Si(110) surface with its remaining dangling bonds terminated by H, reaction F* + H* → HF(g) (recombinative desorption) at two top atoms that face each other across a trough (Si-F and Si-H), A = 1.25 nm² per surface cell by HSE06-D3(BJ)//r²SCAN+rVV10 (remark: r2SCAN+rVV10 missed its lab check on barriers; a spin crossing wasn't calculated; no saddle was found) => reaction barrier 3.15 eV, max(Ej − Ei) over all states i and later states j of the reaction path, including the desorbed state 3.17 eV
α-cristobalite SiO2(101) with 4.9 single Si-OH groups per nm², reaction O-SiH2(SiH3)* + O3 → O-SiH(SiH3)(OOOH)* (oxidant's insertion; following O-H* + Si3H8 → O-SiH2(SiH3)* + SiH4; the grafted Si is bonded to one O of the surface), A = 1.63 nm² per surface cell by HSE06-D3(BJ)//r²SCAN+rVV10 (remark: not checked against measurements; one determinant describes ozone poorly) => transition-state energy relative to the adsorbed state 0.33 eV, transition-state energy relative to the separated reactants 0.06 eV, reverse reaction barrier 3.74 eV, energetic span δE, max(Ej − Ei) with state j after state i 0.33 eV
amorphous Si3N4 with F and NH surface densities of 4.3 and 4.3 nm⁻², respectively, etch step (*N)3SiF + FNO(g) → (*N)2SiF2 + *N(NO) (FNO breaking the Si-N back bond), 1.16 nm² slab cell, reaction at the Si with starting bonds of 1.58 Å to F and 1.73, 1.77 and 1.80 Å to N, of which the 1.77 Å one is cleaved by r²SCAN+rVV10 (remark: this method missed its lab check on barriers; a lower path may exist; its edge-sharing tetrahedra may be unusually reactive; one patch of a glass that a learned potential made; one site of one small amorphous model; the saddle may be that of another motion; the surface is metastable, as it has a lower form) => intrinsic activation barrier (referenced to the adsorbed reactants) 0.53 eV, transition-state energy relative to the separated reactants 0.05 eV, activation energy of the reverse reaction 1.34 eV
H-covered Ge(001)-2×1, reaction SnCl2(g) + H* → SnHCl2* (insertion in a surface bond) at a surface Ge atom, 2.56 nm² cell by RPBE//r²SCAN+rVV10 (remark: not checked against measurements; a lower path may exist) => transition-state energy relative to the adsorbed state 1.21 eV, transition-state energy relative to the separated reactants 1.47 eV, reverse reaction barrier 1.37 eV, energetic span δE, max(Ej − Ei) with state j after state i 1.47 eV
bare (1-102)-oriented α-Al2O3 surface, etch step *AlF2 + HF(g) → *AlF2-F + H (on 1 O), where F is shared with Al (HF splitting its H-F bond; once the site has reacted with 2 HF), simulation cell of 1.22 nm² by HSE06-D3(BJ)//r²SCAN+rVV10 (remark: not checked against measurements; a barrierless path may exist; a higher saddle may lie on the way; the saddle covers only a later part of the step) => E_act (measured from the beginning of the reaction pathway) -0.01 eV, transition-state energy relative to the separated reactants -1.76 eV, overall barrier height (largest energy of any state relative to any preceding state) 0.00 eV
+3.0% in-plane-strained GaAs(110) with no spectator adsorbates, reaction H* + H* → H2(g) (recombinative desorption) at two bonded surface atoms (Ga-H and As-H), A = 1.44 nm² per surface cell by ωB97M-V//r²SCAN+rVV10 (remark: r2SCAN+rVV10 missed its lab check on barriers; a higher saddle may lie on the way) => reaction barrier 1.67 eV, Ea,rev (from adsorbed products) 1.51 eV
clean (110) surface of W, reaction W(CO)5* → W(CO)4* + CO* (further dissociation; following W(CO)6 → W(CO)5* + CO*; the grafted W is bonded to four W of the surface), A = 1.13 nm² per surface cell by RPBE//r²SCAN+rVV10 (remark: not checked against measurements) => Ea, largest rise from a local minimum to a saddle point 0.15 eV, reverse reaction barrier 0.05 eV